{"formula": "Ca6TiO8", "sg": "Fm-3m, no. 225", "case": "v_Ca^{×} center, periodic cell with 30 atoms", "xc": "PBEsol", "remark": "doubtful: the moment doesn't fit the electron count, so bands are partly filled on this k-mesh", "net μ_spin per cell [Bohr magnetons]": 1.899, "maximum spin magnetic moment on a single atom [Bohr magnetons]": 0.252}